DFT results

rutile GeO2 [P42/mnm] by GW (G0W0 from PBE) -> theoretical band gap 2.8 eV; vs lab value: band gap 4.68 eV (rutile)